* O(2×1)/Mo(110) with threefold-hollow adsorption at θ_O = 0.5, W atom (bonded to 6 F, and to O of the surface) of intact adsorbed WF6, coverage = 0.89/nm2: r²SCAN+rVV10 shortest W–F bond 1.84 Å, maximum bond distance r_max(W–F) 2.08 Å, adsorbate–surface W–O bond length 1.97 Å, height along the surface normal, measured from the adsorbate-free slab's topmost heavy atom 2.0 Å
* amorphous SiO2 surface at a coverage of 4.1 OH per nm², W atom (in F5W; bonded to 5 F, and to O of the surface) of reacted WF6 (split into F5W (on O) and F (on Si)), coverage = 0.69/nm2: r²SCAN+rVV10 (remark: one small patch, and a learned potential made the glass; the surface is metastable, as it has a lower form; other products may be lower) shortest W–F bond 1.83 Å, maximum bond distance r_max(W–F) 1.88 Å, adsorbate–surface W–O bond length 1.85 Å, height along the surface normal, measured from the adsorbate-free slab's topmost heavy atom 0.9 Å
* clean (111) surface of iridium, W atom (in F4W; bonded to 4 F, and to Ir of the surface) of the adsorbed product of the step WF5* → WF4* + F* (earlier: WF6 dissociates at its bond to F), coverage = 0.98/nm2: r²SCAN+rVV10 (remark: the product may have lower forms) shortest W–F bond 1.84 Å, maximum bond distance r_max(W–F) 1.86 Å, adsorbate–surface W–Ir bond length 2.32 Å, height along the surface normal, measured from the adsorbate-free slab's topmost heavy atom 2.6 Å
* clean (-111) face of HfO2 in the monoclinic phase, W atom (in F5W; bonded to 5 F, and to 2 O of the surface) of reacted WF6 (split into F5W (on Hf and O) and F (on Hf)), coverage = 0.76/nm2: r²SCAN+rVV10 (remark: other products may be lower) shortest W–F bond 1.84 Å, maximum bond distance r_max(W–F) 2.27 Å, min. W-O bond length (to surface) 1.80 Å, longest W–O bond length to the surface 1.97 Å, height along the surface normal, measured from the adsorbate-free slab's topmost heavy atom 1.6 Å
* β-Si3N4(0001) with 6.0 NH2 and 6.0 NH per nm², W atom (in F4H2NW; bonded to 4 F and N, and to N of the surface) of the adsorbed product of the step N-WF5* + NH3 → N-WF4(NH2)* + HF (earlier: WF6 binds at N-H and loses F as HF), coverage 0.67 per nm²: r²SCAN+rVV10 (remark: the product may have lower forms) shortest W–F bond 1.91 Å, maximum bond distance r_max(W–F) 1.97 Å, d(W–N) 1.94 Å, adsorbate–surface W–N bond length 1.79 Å, height along the surface normal, measured from the adsorbate-free slab's topmost heavy atom 1.5 Å